First-principles data

monoclinic ordered K0.5Na0.5AgCO3 (No. 8) by DFT (PBEsol) => net magnetic moment μ 0.00 μ_B/atom
HgPb5 (P-62m) by DFT (r2SCAN) => net magnetic moment μ 0.00 μ_B/atom
orthorhombic B3ReW2 (No. 63) by DFT (r2SCAN) => net magnetic moment μ 0.00 μ_B/atom
hexagonal Be3Ni2Tm (No. 191) by DFT (PBE) (remark: 4f moments left out) => net magnetic moment μ 0.00 μ_B/atom
tetragonal Ag2Cs2Te4Zr (No. 132) by DFT (r2SCAN) => net magnetic moment μ 0.00 μ_B/atom
orthorhombic Al6Fe6Y (No. 71) by DFT (r2SCAN) => net magnetic moment μ 0.94 μ_B/atom
tetragonal AsCeGd (No. 139) by DFT (r2SCAN) => net magnetic moment μ 2.28 μ_B/atom
cubic Cl6CrCsNi (No. 216) by DFT (PBE) => net magnetic moment μ 0.56 μ_B/atom
orthorhombic As2Ba2Zn (No. 72) by r2SCANh => net magnetic moment μ 0.00 μ_B/atom
Li2C2O4 (P21/c) by DFT (r2SCAN) => net magnetic moment μ 0.00 μ_B/atom
triclinic dilithium molybdate (No. 2) by DFT (r2SCAN) => net magnetic moment μ 0.00 μ_B/atom
rhombohedral Br2P4Si4Zn (No. 166) by DFT (r2SCAN) => net magnetic moment μ 0.00 μ_B/atom
Y2Se2S (Pmmm) by hybrid DFT (HSE06) => net magnetic moment μ 0.00 μ_B/atom
tetragonal BBeH2Ni4 (No. 97) by DFT (r2SCAN) => net magnetic moment μ 0.00 μ_B/atom
YAc3Te6 (P21/m) by r2SCAN+rVV10 => net magnetic moment μ 0.00 μ_B/atom
hexagonal La2P2Pt (No. 194) by DFT (r2SCAN) => net magnetic moment μ 0.00 μ_B/atom